Computed values

| Crystal | Symmetry | Case | Functional | Remark | Result | experiment |
|---|---|---|---|---|---|---|
| Ag2Au3Zn | P4/mmm | on the lattice of Ag2Pd3Zn | r²SCAN+rVV10 | - | average DOS within approximately ±0.2 eV of the Fermi level 0.261 states/eV per atom | - |
| TaNbCo2Si2 | P-4m2, #115 | biaxial ε_∥ = +1.5%, (001) plane | r²SCAN | without LO-TO splitting | top zone-centre optical mode 390 cm⁻¹ | - |
| NiRu3Cu8 | P-3m1, #164 | - | HSE | without LO-TO splitting | top zone-centre optical mode 247 cm⁻¹ | - |
| NaLuRuH6 | F-43m | +2.25% shear strain between [110] and [001] | AM05 | - | computed electronic band gap 2.54 eV | - |
| Sn3SSe2 | C2/m, #12 | - | GGA-PBEsol | - | average volume per atom 25.4 A^3/atom | - |
| rutile SnO2 | P42/mnm | -4.5% uniaxial strain along [110], other dimensions held | HSE06+BSE | - | refractive index n at 589 nm with electron-hole interaction 2.022 | unstrained SnO2 (rutile, P42/mnm): refractive index 2 (approximate) |
| Sb2Se2Te | R3m, #160 | - | LC-ωPBE | - | computed electronic band gap 4.47 eV | - |
| InGa2P3 | I-4m2, #119 | biaxial ε_∥ = +1.2%, (001) plane | GFN1-xTB (tight binding) | - | strain energy per atom 2.045 meV per atom; mean in-plane stress σ_∥ (positive = tensile) 1.150 GPa | - |
| IrPtAl2 | P4/mmm, #123 | - | MACE-MPA-0 (machine-learned potential) | - | average volume per atom 14.2 A^3/atom | - |
| KLiZnTe2 | I-4m2, #119 | - | r²SCAN | - | volumetric mass density 4.238 g/cm³; average nearest-neighbor distance 2.929 Å; length of lattice vector a 4.386 Å; c-axis lattice parameter 14.93 Å; average distance from the Te site to its 4 nearest neighbors 2.722 Å | - |
| AuSn2In | P4/mmm, #123 | - | PET-MAD-S 1.6 (machine-learned potential) | - | compression modulus 61 GPa | - |
| Cs3Au2I | P4/mmm, #123 | - | GGA-PBEsol | - | static relative permittivity 8.8 | - |
| Nb2PdSi2 | Immm, #71 | - | PET-OMAD-S (machine-learned potential) | - | Voigt–Reuss–Hill shear modulus 87.96 GPa; VRH Young's modulus 227.2 GPa; Poisson's ratio (Voigt–Reuss–Hill average) 0.291; longitudinal wave speed c_L in a polycrystal 6.232 km s⁻¹; isotropic aggregate V_S 3.382 km s⁻¹; elastic-constant Debye temperature T_D 455.1 K | - |
| AlB2P3 | P3m1, #156 | at 10 gigapascals | HSE | - | computed electronic band gap 0.00 eV | - |
| WCrSi2C4 | P3m1, #156 | - | GGA-PBEsol | - | frequency of the lowest Γ-point optical mode (negative values denote imaginary frequencies) 75.98 cm⁻¹ | - |
| LaYPt2B2N2 | P4mm | - | r²SCAN | - | ΔE_f -1.25 eV/atom | - |
| RuAuZn2 | Fm-3m, #225 | - | PET-MAD-S 1.6 (machine-learned potential) | - | Voigt–Reuss–Hill shear modulus 62.75 GPa; VRH Young's modulus 168.1 GPa; second-order elastic constant C11 226.1 GPa; second-order elastic constant C12 149.0 GPa; second-order elastic constant C44 86.98 GPa; Poisson's ratio (Voigt–Reuss–Hill average) 0.340 | - |
| RbI2 | I4/mmm, #139 | - | HSE | - | computed direct band gap 2.726 eV | - |
| BaScCu2Ge2 | P-3m1 | - | GGA-PBEsol | - | compression modulus 74 GPa | - |
| Ba3La | Fm-3m, #225 | - | WC | - | compression modulus 15 GPa | - |
| YScAs2O8 | I-4m2, #119 | - | HSE | - | computed electronic band gap 6.02 eV | - |
| PtCu4 | I4/m, #87 | - | PET-OMat-S (machine-learned potential) | without LO-TO splitting | top zone-centre optical mode 216 cm⁻¹ | - |
| Be2ZnAs2 | P3m1, #156 | - | GGA-PBEsol | - | ΔE_f 0.04 eV/atom | - |
| RbYLuF7 | Amm2, #38 | - | HSE | - | computed electronic band gap 8.76 eV | - |